First-principles data

r²SCAN, from the Fermi surface run on tetragonal InNb2O6 (P4_2/mnm, no. 136) finished: average plasma frequency ωp = 0.34 eV
r2SCAN meta-GGA run on ZnCoS2 (P-4m2), temperature: 300 (remark: without scattering by spins) finished: κL along the highest-κ direction at 300 K (r2SCAN, BTE) = 44.27 W/(m·K), direction-averaged phonon thermal conductivity of the isotopically pure crystal at 300 K from the Boltzmann transport equation with r2SCAN = 46.68 W/(m·K), κL along a at 300 K (BTE, r2SCAN) = 44.27 W/(m·K), lattice thermal cond. κ_latt ∥ b (T = 300 K, r2SCAN, Boltzmann eq.) = 44.27 W/(m·K), lattice thermal conductivity along the c axis at 300 K (BTE, r2SCAN) = 40.37 W/(m·K)
linear response in r²SCAN run on TiVC2 (P-3m1), spin-orbit: if heavy finished: EPC constant λ = 0.92
r2SCAN meta-GGA run on cubic La4MgRu (F-43m, no. 216) finished: width of the spectral range with hyperbolic behavior = 0.00 eV, CIE 1976 a,b chroma = 4, L* colour parameter = 83, a* = 1, colour coordinate b* = 4, minimum plasma energy over polarizations = 1.28 eV
G0W0 from r²SCAN run on orthorhombic LiSbO2 (Pbcn, no. 60) finished: computed minimum direct G0W0 band gap without excitonic effects = 5.41 eV
r2SCAN meta-GGA run on rhombohedral CaTiTaVCo2RuSb4 (R3m, no. 160) finished: mass density = 7.80 g/cc, decomposition energy (negative if stable) = 31 meV per atom, cohesive energy of the solid = 4.66 eV/atom
r²SCAN+rVV10 run on BiInSnGeTe6 (P-3) finished: mass density = 6.30 g/cc, decomposition energy (negative if stable) = 26 meV per atom, cohesive energy of the solid = 3.01 eV/atom
HSE06 hybrid DFT run on MgGeAs2 (Pna21), temperature: 300 finished: component of the lattice thermal conductivity tensor along c at 300 K (DFT-HSE06, BTE) = 12.05 W/(m·K), increase in lattice thermal conductivity on isotopic purification at 300 K (HSE06) = 1.9 %
r²SCANh, of the electrons alone, at long wavelengths run on orthorhombic Ti9SiO20 (Cmmm, no. 65) finished: n = 2.465, birefringence = 0.199
r2SCAN meta-GGA run on trigonal La2YPo3 (P-3m1, no. 164) finished: redness minus yellowness (a* − b*) = 21
r2SCAN meta-GGA run on hexagonal ordered Hf0.75Ti0.25 (P-6m2, no. 187) finished: compression modulus = 110 GPa
r2SCAN meta-GGA run on MnPdTe (Pnma) finished: maximum local moment m_max = 4.23 μ_B, saturation magnetic polarisation Js = 0.00 T, modulus of the electron spin polarization P(EF) = 0.00 %, E(lowest non-FM order) − E(FM) = -94.4 meV per magnetic atom
r²SCAN+rVV10 run on tetragonal Y4ZrN5 (I4/m, no. 87) finished: heat of formation = -2.04 eV/atom
r²SCAN+rVV10 run on Au2Cd3 (P-3m1) finished: net magnetization = 0.00 μB per atom
r²SCAN+DMFT at 600 K with a fixed double counting run on hexagonal TaCo3 (P6_3/mmc, no. 194), double counting: fixed, bands: r2scan, kelvin: 600 (remark: with mostly assumed scattering) finished: κel (DMFT, PM phase, T = 600 K) = 33.7 W/(m·K)
r²SCAN+U run on BeTiBO4 (Aea2) finished: mass density = 3.47 g/cc
HSE06 hybrid DFT run on rhombohedral ZnThN2 (R-3m, no. 166) finished: heat of formation = -1.00 eV/atom
r2SCAN meta-GGA run on cubic CoNi3Si8 (Pm-3m, no. 221) finished: modulus of elasticity in shear = 86 GPa, Young's modulus (Y) = 221 GPa
r2SCAN meta-GGA run on tetragonal Mn4Co8ZnGaSn2 (P4/mmm, no. 123) finished: mass density = 8.90 g/cc, decomposition energy (negative if stable) = 55 meV per atom, cohesive energy of the solid = 3.95 eV/atom, density of states at the Fermi level = 0.69 per eV per atom
a fit to the RPA's screening (on r²SCAN's bands) run on rhombohedral As2Te2S (R-3m, no. 166) finished: screening wavenumber = 1.26 Å⁻¹
Boltzmann equation in r²SCAN+rVV10 run on rhombohedral GeSbTe3 (R-3, no. 148), temperature: 300 (remark: relaxed again to a c axis 6% shorter than its try's) finished: mean κ_lat at T = 300 K obtained by solving the phonon Boltzmann equation with r2SCAN force constants = 1.74 W/(m·K), lattice contribution to the thermal conductivity along the least conducting axis at 300 K, calculated by solving the BTE with the r²SCAN functional = 0.73 W/(m·K), ratio of largest to smallest principal lattice thermal conductivity at 300 K from the phonon Boltzmann equation at the r²SCAN level = 3.09, mean relative phonon linewidth at 300 K (BTE, r2SCAN) = 1.99 %, coherence fraction κC/(κP + κC) at 300 K from r2SCAN BTE calculations = 6.23 %
strained cells' levels (r²SCAN, without spin-orbit coupling) run on tetragonal CdZnGe2As4 (I-4, no. 82) finished: deformation potential constant for holes = 1.5 eV
r2SCAN meta-GGA run on orthorhombic Cr2RuB12 (Pnnm, no. 58) finished: heat of formation = -0.20 eV/atom
r2SCAN meta-GGA run on rhombohedral LiTl2CrF6 (11-26) surface (R-3m, no. 166) finished: surface formation energy = 0.36 J/m2